Calculated properties

With HSE, we obtain for tetragonal Zr₅Zn (space group P4/mmm, tetragonal) a formation energy of -0.05 eV/atom.
Calculations on trigonal MgLaCuP₂ (space group P3m1, trigonal) with MACE-MPA-0 (machine-learned potential) yield a formation energy of -0.92 eV/atom.
Calculations on tetragonal CoNi₂ (space group I4₁/amd, tetragonal) with PET-OMat-S (machine-learned potential) yield a formation energy of 0.00 eV/atom.
With r²SCAN, we obtain for orthorhombic Ti₃S (space group Cmcm, orthorhombic) a formation energy of -0.94 eV/atom.
With HSE, we obtain for cubic Hf₂Pt (space group Fd-3m, cubic) (remark: doubtful: it includes the strain energy of another functional's geometry) a formation energy of -0.92 eV/atom.
Calculations on orthorhombic Y₆Rh₂Al₅InGe₄ (space group Amm2, orthorhombic) with GAM (remark: doubtful: it includes the strain energy of another functional's geometry) yield a formation energy of -0.59 eV/atom.
Calculations on monoclinic ordered NiS₀.₅Se₁.₅ (space group C2/m, monoclinic) with rev-vdW-DF2 yield a formation energy of -0.34 eV/atom.
Calculations on trigonal Fe₅Si (space group P-3m1, trigonal) with HSE (remark: doubtful: it includes the strain energy of another functional's geometry) yield a formation energy of -0.04 eV/atom.
With r²SCAN, we obtain for Cu3AuIn8 (space group P422) a formation energy of -0.07 eV/atom.
Calculations on TiCoP (space group Pnma) with HSE (remark: doubtful: it includes the strain energy of another functional's geometry) yield a formation energy of -1.07 eV/atom.
With r²SCAN, we obtain for orthorhombic Cu₆AsPS₄Se₄ (space group Amm2, orthorhombic) a formation energy of -0.26 eV/atom.
Calculations on FeSeO4 (space group Pmn21) with BEEF-vdW (remark: not the ground state; doubtful: it includes the strain energy of another functional's geometry) yield a formation energy of -0.70 eV/atom.
Calculations on a 2D slab of monoclinic ordered GaTe₀.₃₇₅Se₀.₆₂₅ (space group Cm, monoclinic) (number of layers: 1) with PET-OMAD-S+D3(BJ) (machine-learned potential) yield a formation energy of -0.30 eV/atom.
Calculations on monoclinic Si₈Ge₃C₃Sn₂ (space group Pm, monoclinic) with r²SCAN yield a formation energy of 0.37 eV/atom.
Calculations on orthorhombic Mn₃Co₅ (space group Pmm2, orthorhombic) with MACE-MPA-0 (machine-learned potential) yield a formation energy of 0.03 eV/atom.
Calculations on monoclinic Hf₆CN₅ (space group C2/m, monoclinic) with MACE-MPA-0 (machine-learned potential) yield a formation energy of -1.73 eV/atom.
Calculations on tetragonal Ba₄As₂O (space group I4mm, tetragonal) with r²SCAN yield a formation energy of -1.79 eV/atom.
With MACE-MPA-0 (machine-learned potential), we obtain for orthorhombic SrCaZr₂N₄ (space group Imma, orthorhombic) a formation energy of -1.22 eV/atom.
Calculations on VRhMn2Se8 (space group P-1) with r2SCAN+rVV10 (remark: doubtful: it includes the strain energy of another functional's geometry) yield a formation energy of -0.64 eV/atom.
With r2SCAN+rVV10, we obtain for monoclinic PbBi₂Te₃Se (space group Pm, monoclinic) a formation energy of -0.36 eV/atom.
Calculations on monoclinic Zn₃Mo₂O₉ (space group P2₁/m, monoclinic) with r²SCAN yield a formation energy of -1.92 eV/atom.
Calculations on monoclinic Cu₂SiTe₃ (space group Cc, monoclinic) with PET-OMAD-S (machine-learned potential) yield a formation energy of -0.02 eV/atom.
With r2SCAN+D3(BJ), we obtain for monoclinic NbSnS₂Se₂ (space group C2/m, monoclinic) a formation energy of -0.74 eV/atom.
With r2SCAN+D3(BJ), we obtain for Y5Sc4In4 (space group I4/m) a formation energy of -0.45 eV/atom.